{"compound": "Y-Ni-Cu compound Y₄NiCu₃", "space_group": "Pm, no. 6", "method": "r2SCAN", "average Bader volume of Y [Å3]": 17.6, "average Bader volume of Ni [Å3]": 25.1, "average Bader volume of Cu [Å3]": 24.4}
{"compound": "H2 K1 P1 S2", "space_group": "C2/c, no. 15", "method": "r2SCAN", "hole effective mass along [101̄] [m₀]": 1.3, "hole effective mass along b [m₀]": 6.6, "hole effective mass along a direction 9° from [101] [m₀]": 12}
{"compound": "La-Ru-Zn compound La₂Ru₂Zn", "space_group": "Immm, no. 71", "method": "r2SCAN", "ΔH_f [eV per atom]": -0.27}
{"compound": "Ba2Mn2TiSi2O9(PO4)", "space_group": "P-1", "method": "r2SCAN+U", "effective mass of electrons [m₀]": 4.10}
{"compound": "La-Cu compound La₂Cu", "space_group": "Cmcm, no. 63", "method": "r2SCAN", "unscreened intraband plasma energy [eV]": 3.65, "minimum Drude plasma frequency over polarization directions [eV]": 3.00, "lowest plasmon energy [eV]": 10.63, "−Re(ε)/Im(ε) at a wavelength of 633 nm": 0.61, "solar energy absorption of an opaque layer [%]": 34, "VLT (10 nm film) [%]": 26}
{"compound": "Ca-Pd-Al compound CaPd₄Al₈", "space_group": "I4/mmm, no. 139", "method": "r2SCAN", "width of the hyperbolic region [eV]": 0.00, "mean interband ε″ (800–2500 nm)": 39}
{"compound": "BaMnH₉ (barium manganese hydride)", "space_group": "P6₃/mmc, no. 194", "method": "r2SCAN", "effective mass of electrons [m₀]": 1.40}
{"compound": "BaTaNbS₆ (barium tantalum niobium sulfide)", "space_group": "P3, no. 143", "method": "r2SCAN + SOC", "valence-band spin splitting [meV]": 0.00, "coefficient α of the SOC-induced valence-band spin splitting [eV Å]": 0.06, "SOC-induced conduction-band spin splitting [meV]": 12, "CB spin-splitting coefficient α [eV Å]": 0.13}
{"compound": "HfFe₄B (hafnium iron boride)", "space_group": "P6/mmm, no. 191", "method": "r2SCAN", "average QTAIM charge of Hf [e]": 1.65, "average QTAIM charge of Fe [e]": -0.21, "average QTAIM charge of B [e]": -0.82}
{"compound": "Y3AlSi2", "space_group": "Pnma", "method": "r2SCAN", "Y 4d partial density of states at the Fermi level per eV per Y atom": 0.68, "Al 3p partial density of states at the Fermi level per eV per Al atom": 0.15, "Si 3p partial density of states at the Fermi level per eV per Si atom": 0.10}
{"compound": "Ni-Rh compound Ni₂Rh", "space_group": "P2₁/m, no. 11", "method": "r2SCAN", "Ni 3d partial density of states at the Fermi level per eV per Ni atom": 0.91, "Rh 4d partial density of states at the Fermi level per eV per Rh atom": 0.87}
{"compound": "Ti2AlB2", "space_group": "Cmmm", "method": "r2SCAN", "imaginary part of the dielectric constant due to interband transitions at 0.5 eV": 32, "imaginary part of the dielectric constant due to interband transitions at 0.75 eV": 30, "imaginary part of the dielectric constant due to interband transitions at 1 eV": 30, "imaginary part of the dielectric constant due to interband transitions at 1.25 eV": 26, "imaginary part of the dielectric constant due to interband transitions at 1.5 eV": 23, "imaginary part of the dielectric constant due to interband transitions at 2 eV": 16}
{"compound": "Ca-Mg-Rh compound CaMg₃Rh₂", "space_group": "P6/mmm, no. 191", "method": "r2SCAN", "wavelength of the reflectance dip [nm]": 420, "reflectance at the dip [%]": 48}
{"compound": "C₄H₆N₈O₈", "space_group": "P2₁, no. 4", "method": "r2SCAN+rVV10", "convex hull distance ΔE_hull [meV/atom]": 721, "cohesive energy [eV per atom]": 4.17, "mass per unit volume [g cm⁻³]": 2.01}
{"compound": "Mg1 Mo1 O6 Po1", "space_group": "P2₁2₁2, no. 18", "method": "r2SCAN+rVV10", "average Bader volume of Mg [Å3]": 4.9, "average Bader volume of Mo [Å3]": 9.9, "average Bader volume of Po [Å3]": 16.6, "average Bader volume of O [Å3]": 14.4}
{"compound": "Ba-Au-In compound BaAu₂In", "space_group": "Pnma, no. 62", "method": "r2SCAN", "ρ × λ (worst axis) [×10⁻¹⁶ Ω m²]": 59.6}
{"compound": "BaIrAl2", "space_group": "Cmcm", "method": "r2SCAN", "imaginary part of the dielectric constant due to interband transitions at 0.5 eV": 47, "imaginary part of the dielectric constant due to interband transitions at 0.75 eV": 39, "imaginary part of the dielectric constant due to interband transitions at 1 eV": 38, "imaginary part of the dielectric constant due to interband transitions at 1.25 eV": 26, "imaginary part of the dielectric constant due to interband transitions at 1.5 eV": 14, "imaginary part of the dielectric constant due to interband transitions at 2 eV": 6.7}
{"compound": "PbAu₂S₄ (lead gold sulfide)", "space_group": "I4₁/a, no. 88", "method": "r2SCAN", "electron density-of-states effective mass [m₀]": 0.91, "electron effective density of states (Nc) at 300 K [per cm³]": 2.2e+19, "energy separation between the two lowest conduction bands [eV]": 1.05, "hole effective mass [m₀]": 1.3, "density of states effective mass of holes [m₀]": 4.9, "N_v at 300 K [per cm³]": 2.7e+20}
{"compound": "TaMnFe4", "space_group": "F-43m", "method": "r2SCAN", "wavelength of the reflectance dip [nm]": 720, "reflectance at the dip [%]": 58}
{"compound": "PrCoGe (praseodymium cobalt germanide)", "space_group": "P4/nmm, no. 129", "method": "r2SCAN", "remark": "4f moments left out", "logarithmic derivative of the magnetic moment with respect to volume": 1.04, "bulk modulus (K) [GPa]": 71.7}
{"compound": "Li3Cd2Cl7", "space_group": "Cmc21", "method": "r2SCAN", "electric field gradient V_zz at Cd [×10²¹ V/m²]": -3.76, "Cd quadrupolar asymmetry parameter η_Q": 0.89}
{"compound": "Mn-Pd-Al compound MnPdAl₂", "space_group": "P4/mmm, no. 123", "method": "r2SCAN", "lightness in the CIE L*a*b* color space": 69, "color coordinate a*": -1, "color parameter b*": -4, "chroma C*": 5}
{"compound": "Mg₂CoB₆ (magnesium cobalt boride)", "space_group": "Pbam, no. 55", "method": "r2SCAN", "elastic constant C11 [GPa]": 498, "elastic constant C12 [GPa]": 78.3, "elastic constant C13 [GPa]": 68.8, "elastic constant C22 [GPa]": 480, "elastic constant C23 [GPa]": 72.6, "elastic constant C33 [GPa]": 318}
{"compound": "Ni-Cu-Zn compound Ni₄CuZn₃", "space_group": "R3̄m, no. 166", "method": "r2SCAN", "volume-normalised absorption cross-section of a small spherical particle in water over 400–700 nm [μm²/μm³]": 24, "volume-normalised absorption cross-section of a small spherical particle in water over 700–1350 nm [μm²/μm³]": 5.0}